HSE06 on r²SCAN geometries run on amorphous InGaZnO₄, Zn atom (bonded to 4 O; 2.42 Å from the defect) at interstitial H (charge +1; as a hydroxyl; nearest metals Zn at 2.4 Å, Zn at 2.5 Å, Zn at 2.6 Å, In at 2.7 Å and Zn at 2.9 Å) (remark: such values missed their lab check; a learned potential made the glass; includes a lasting rearrangement of the glass) finished: ⁶⁷Zn C_Q = -19.2 MHz